* cubic molybdenum (Mo) [Im-3m, no. 229], interstitial S at the 1/2⟨111⟩ screw dislocation, b = 1/2⟨111⟩, line direction ⟨111⟩, defect spacing of 8.1 Å along the line: GGA-PBEsol d_NN(S) in the bulk 2.14 Å, Löwdin charge of S in the bulk 0.30 e
* cubic gallium monoarsenide (GaAs) [F-43m, no. 216], S on As's site at the Ga core of the 90° Shockley partial, Burgers vector 1/6⟨112⟩, line along ⟨110⟩, glide plane (111), core structure: glide set, with the double-period reconstruction, one defect per 16.0 Å of line: r²SCAN nearest-neighbour distance of S in the bulk, charge state +1 2.49 Å, Lowdin charge of S, bulk defect in charge state +1 -0.10 e